Computed values

DFT (PBEsol) gives MgPt3 (Cmmm) a DOS within ~0.4 eV of EF of 0.654 states/eV per atom.
HISS gives the (11-20) surface plane of CsReF6 (R-3) (8.0 Å film) an IP of 8.35 eV.
SevenNet-l3i5 (machine-learned potential) gives BaGdO2 (R-3m) (remark: without LO-TO splitting) an ω_max(Γ) of 373 cm^-1.
rVV10 gives P substituting for S (site 2 of 2) in Hf2TaS4Se2 (P-3m1) (1 in 16) a DOS within ~0.4 eV of EF of 0.285 states/eV per atom.
DFT (PBEsol) predicts that nickel monoaluminide (P-3m1) has a DOS within ~0.4 eV of EF of 1.136 states/eV per atom.
r2SCAN meta-GGA predicts that the (100) surface plane of B3N2P (I-4m2) (4.2 Å film) has a vacuum work function of 5.15 eV.
DFT (PBEsol) gives a neutral phosphorus monovacancy in YRh5SnP2 (P4/mmm) (36-atom cell, from the pure elements) a formation energy E_f of 3.86 eV.
optB88-vdW gives a tungsten atom occupying a scandium lattice site in ScNiZn4 (Pmma) (1 in 4) (remark: doubtful: it includes the strain energy of another functional's geometry) an energy of substitution of 3.06 eV.
DFT (PBEsol) gives a ruthenium atom occupying an iron lattice site in magnesium ferrite (P2/m) (1 in 8) a calculated energy separation between the highest filled and lowest empty states of 0.182 eV.
rev-vdW-DF2 gives an indium atom occupying a tin lattice site in Pd5Sn2 (C2/c) (1 in 8) (remark: doubtful: it includes the strain energy of another functional's geometry) an energy of substitution of -0.22 eV.
r2SCAN meta-GGA gives the (110) surface plane of Sc6N5 (C2/m) (4.5 Å film) a vacuum work function of 3.02 eV.
r2SCAN meta-GGA predicts that the (11-20) surface plane of BaYZn2Ge2 (P-3m1) (4.2 Å film) has a DOS within ~0.2 eV of EF of 0.845 states/eV per atom.
MACE-MPA-0+D3(BJ) (machine-learned potential) gives an yttrium atom occupying a molybdenum lattice site in 2H-molybdenum(IV) selenide (P63/mmc) (1 in 8) an energy of substitution of -0.17 eV.
r²SCAN+SOC predicts that a neutral magnesium monovacancy (next to 12 Mg) in Mg14NbBi (P-6m2) (48-atom cell) has a DOS within ~0.4 eV of EF of 0.453 states/eV per atom.
DFT (PBEsol) predicts that ordered In0.25Ga0.5Al0.25As (C2/m) has an a of 14.36 Å, a b lattice parameter of 3.768 Å and a cell length c of 6.529 Å.
DFT (PBEsol) gives a (10-10)-oriented slab of LiTl2TiCl6 (about 12 Å thick (on the ordered crystal's own axes)) a vacuum work function of 4.06 eV.